{"compound": "perovskite BaTiO3 with 2 Ba replaced by Na and 2 Ti by Ta in a supercell of 8 formula units", "system": "solid solution modeled by a single SQS, zero applied stress, Cm space group, a ≤ b ≤ c in pseudocubic notation", "method": "PBEsol on r²SCAN+rVV10 geometries", "remark": "not checked against measurements", "⟨Z*aa⟩ of O [e]": -3.07, "average Born effective charge of O along the b axis [e]": -3.07, "mean cc component of the Born effective charge tensor of O [e]": -2.90}